{"compound": "ordered Hg0.4Zn0.6S", "space_group": "R3m", "method": "r2SCAN", "hole conductivity effective mass (directional harmonic mean) [m₀]": 0.383}
{"compound": "Sn2Na2O5", "space_group": "C2/m", "method": "PBE0", "calculated electronic band gap [eV]": 3.5}